Simulation summary

r²SCAN gives ZrTi2Ge [Cmcm] a Zr 4d PDOS per atom integrated over occupied states of 3.1, an EF-referenced center of mass of the occupied Zr 4d partial DOS of -1.69 eV, a Ti 3d PDOS per atom integrated over occupied states of 2.9, an EF-referenced center of mass of the occupied Ti 3d partial DOS of -1.18 eV, a Ge 4s PDOS per atom integrated over occupied states of 1.4 and an EF-referenced center of mass of the occupied Ge 4s partial DOS of -8.85 eV. r²SCAN+U gives BiNi2ScO6 [R3] a Bi 6s PDOS per atom integrated over occupied states of 1.0, a centre of gravity of the occupied Bi 6s states with respect to the top of the valence band of -9.25 eV, a Bi 6p PDOS per atom integrated over occupied states of 1.1, a centre of gravity of the occupied Bi 6p states with respect to the top of the valence band of -4.61 eV, a Ni 3d PDOS per atom integrated over occupied states of 8.2 and a centre of gravity of the occupied Ni 3d states with respect to the top of the valence band of -2.48 eV. r²SCAN gives Dy2Te4SO14 [P-1] a S 3p PDOS per atom integrated over occupied states of 1.2, a centre of gravity of the occupied S 3p states with respect to the top of the valence band of -6.21 eV, an O 2p PDOS per atom integrated over occupied states of 4.9 and a centre of gravity of the occupied O 2p states with respect to the top of the valence band of -2.57 eV. r²SCAN predicts that Pd8AuSi2 [P1] has a Pd 4d PDOS per atom integrated over occupied states of 9.3, an EF-referenced center of mass of the occupied Pd 4d partial DOS of -2.95 eV, an Au 5d PDOS per atom integrated over occupied states of 9.7, an EF-referenced center of mass of the occupied Au 5d partial DOS of -4.02 eV, a Si 3p PDOS per atom integrated over occupied states of 2.6 and an EF-referenced center of mass of the occupied Si 3p partial DOS of -4.54 eV. r²SCAN+U predicts that NaBaCrF6 [P312] has a Ba 5p PDOS per atom integrated over occupied states of 5.9, a centre of gravity of the occupied Ba 5p states with respect to the top of the valence band of -10.53 eV, a Cr 3d PDOS per atom integrated over occupied states of 3.8, a centre of gravity of the occupied Cr 3d states with respect to the top of the valence band of -1.96 eV, a F 2p PDOS per atom integrated over occupied states of 5.7 and a centre of gravity of the occupied F 2p states with respect to the top of the valence band of -3.41 eV. r²SCAN predicts that MnCoPtGa [F-43m] has a Ga 4s PDOS per atom integrated over occupied states of 1.2, an EF-referenced center of mass of the occupied Ga 4s partial DOS of -7.64 eV, a Ga 4p PDOS per atom integrated over occupied states of 2.7 and an EF-referenced center of mass of the occupied Ga 4p partial DOS of -4.08 eV. r²SCAN predicts that Sc2VFe3 [P63/mmc] has a Sc 3d PDOS per atom integrated over occupied states of 1.9, an EF-referenced center of mass of the occupied Sc 3d partial DOS of -1.67 eV, a V 3d PDOS per atom integrated over occupied states of 3.9, an EF-referenced center of mass of the occupied V 3d partial DOS of -2.00 eV, a Fe 3d PDOS per atom integrated over occupied states of 6.8 and an EF-referenced center of mass of the occupied Fe 3d partial DOS of -2.46 eV. r²SCAN predicts that CaMgAl [Amm2] has an Al 3p PDOS per atom integrated over occupied states of 3.1 and an EF-referenced center of mass of the occupied Al 3p partial DOS of -2.17 eV. r²SCAN+rVV10 predicts that C8H18N2NiO6 [P21] has a C 2p PDOS per atom integrated over occupied states of 2.6, a centre of gravity of the occupied C 2p states with respect to the top of the valence band of -5.70 eV, an O 2p PDOS per atom integrated over occupied states of 4.8 and a centre of gravity of the occupied O 2p states with respect to the top of the valence band of -4.35 eV. r²SCAN gives GdPdIn2 [Cmcm] a Gd 5d PDOS per atom integrated over occupied states of 2.1, an EF-referenced center of mass of the occupied Gd 5d partial DOS of -2.34 eV, a Gd 4f PDOS per atom integrated over occupied states of 7.0, an EF-referenced center of mass of the occupied Gd 4f partial DOS of -5.83 eV, a Pd 4d PDOS per atom integrated over occupied states of 9.3 and an EF-referenced center of mass of the occupied Pd 4d partial DOS of -3.39 eV. r²SCAN+rVV10 predicts that K2HgSnSe4 [I-42m] has a Sn 5p PDOS per atom integrated over occupied states of 2.1, a Se 4p PDOS per atom integrated over occupied states of 4.8 and a centre of gravity of the occupied Se 4p states with respect to the top of the valence band of -1.54 eV. r²SCAN gives MoRh5Pt6 [Immm] a Mo 4d PDOS per atom integrated over occupied states of 5.0, an EF-referenced center of mass of the occupied Mo 4d partial DOS of -3.57 eV, a Rh 4d PDOS per atom integrated over occupied states of 8.2, an EF-referenced center of mass of the occupied Rh 4d partial DOS of -2.74 eV, a Pt 5d PDOS per atom integrated over occupied states of 8.8 and an EF-referenced center of mass of the occupied Pt 5d partial DOS of -3.99 eV. r²SCAN gives Ti5Ga3S [P63/mcm] a Ti 3d PDOS per atom integrated over occupied states of 2.9, an EF-referenced center of mass of the occupied Ti 3d partial DOS of -1.64 eV, a Ga 4s PDOS per atom integrated over occupied states of 1.2, an EF-referenced center of mass of the occupied Ga 4s partial DOS of -6.54 eV, a Ga 4p PDOS per atom integrated over occupied states of 2.6 and an EF-referenced center of mass of the occupied Ga 4p partial DOS of -2.24 eV. r²SCAN gives CsRbMoO4 [P21/m] a Cs 5p PDOS per atom integrated over occupied states of 6.0, a centre of gravity of the occupied Cs 5p states with respect to the top of the valence band of -5.84 eV, a Rb 4p PDOS per atom integrated over occupied states of 6.0, a centre of gravity of the occupied Rb 4p states with respect to the top of the valence band of -8.55 eV, a Mo 4d PDOS per atom integrated over occupied states of 3.5 and a centre of gravity of the occupied Mo 4d states with respect to the top of the valence band of -2.89 eV. r²SCAN+U+rVV10 gives Mn3SnBr8 [R-3m] a Mn 3d PDOS per atom integrated over occupied states of 5.2, a centre of gravity of the occupied Mn 3d states with respect to the top of the valence band of -4.14 eV, a Sn 5s PDOS per atom integrated over occupied states of 2.0, a centre of gravity of the occupied Sn 5s states with respect to the top of the valence band of -5.02 eV, a Sn 5p PDOS per atom integrated over occupied states of 1.5 and a Br 4p PDOS per atom integrated over occupied states of 5.5. r²SCAN gives kyawthuite (BiSbO4) a Sb 5p PDOS per atom integrated over occupied states of 1.1, a centre of gravity of the occupied Sb 5p states with respect to the top of the valence band of -4.91 eV, an O 2p PDOS per atom integrated over occupied states of 5.0 and a centre of gravity of the occupied O 2p states with respect to the top of the valence band of -2.78 eV. r²SCAN predicts that KNdW2O8 [C2/m] has a K 3p PDOS per atom integrated over occupied states of 6.0, a centre of gravity of the occupied K 3p states with respect to the top of the valence band of -10.99 eV, a Nd 5d PDOS per atom integrated over occupied states of 1.1, a centre of gravity of the occupied Nd 5d states with respect to the top of the valence band of -2.85 eV, a W 5d PDOS per atom integrated over occupied states of 3.1 and a centre of gravity of the occupied W 5d states with respect to the top of the valence band of -3.82 eV. r²SCAN predicts that Pd8Cu2Ga [C2/m] has a Ga 4p PDOS per atom integrated over occupied states of 2.0 and an EF-referenced center of mass of the occupied Ga 4p partial DOS of -3.88 eV. r²SCAN predicts that La2YC6 [C2/m] has a La 5d PDOS per atom integrated over occupied states of 1.7, an EF-referenced center of mass of the occupied La 5d partial DOS of -3.72 eV, a La 4f PDOS per atom integrated over occupied states of 0.2, an EF-referenced center of mass of the occupied La 4f partial DOS of -2.69 eV, an Y 4d PDOS per atom integrated over occupied states of 1.7 and an EF-referenced center of mass of the occupied Y 4d partial DOS of -4.01 eV. r²SCAN+rVV10 gives Si3CCl7 [C2/c] a Si 3p PDOS per atom integrated over occupied states of 2.0, a C 2p PDOS per atom integrated over occupied states of 3.8, a centre of gravity of the occupied C 2p states with respect to the top of the valence band of -3.20 eV, a Cl 3p PDOS per atom integrated over occupied states of 5.3 and a centre of gravity of the occupied Cl 3p states with respect to the top of the valence band of -2.29 eV. r²SCAN gives Ra2OsH6 [Fm-3m] an Os 5d PDOS per atom integrated over occupied states of 7.6, a centre of gravity of the occupied Os 5d states with respect to the top of the valence band of -1.21 eV, a H 1s PDOS per atom integrated over occupied states of 1.4 and a centre of gravity of the occupied H 1s states with respect to the top of the valence band of -3.42 eV. r²SCAN predicts that Au4Zn8Ga [Pmm2] has a Ga 4p PDOS per atom integrated over occupied states of 2.6 and an EF-referenced center of mass of the occupied Ga 4p partial DOS of -4.05 eV. r²SCAN predicts that SrAg2InGe [Imm2] has a Ge 4s PDOS per atom integrated over occupied states of 1.5, an EF-referenced center of mass of the occupied Ge 4s partial DOS of -8.46 eV, a Ge 4p PDOS per atom integrated over occupied states of 3.5 and an EF-referenced center of mass of the occupied Ge 4p partial DOS of -2.49 eV. r²SCAN gives Ni8As2P [Immm] a P 3p PDOS per atom integrated over occupied states of 3.8 and an EF-referenced center of mass of the occupied P 3p partial DOS of -6.07 eV.